Calculated properties

crystal & theory & remark & energy barrier measured from the isolated adsorbed reactants [eV] \\
\hline
Ru(C$_2$H$_5$)* + O* -> Ru(CH$_3$CH)* + OH* on Ru (10$\bar{1}$1) & r²SCAN+rVV10//rev-vdW-DF2 & the same calculation in rev-vdW-DF2 missed its lab check; the barrier may be too low, as DFT didn't follow the whole path & 1.51 \\
reaction Mo(CH2CHCH2)Cp(CO)2* + O* → Mo(CH2CHCH2)Cp(CO)* + CO2* on Mo(321) & rev-vdW-DF2 & this method missed its lab check; the barrier may be far too high, as the path may not begin at the reactant's lowest pose; only an estimate, as no saddle converged & 3.78 \\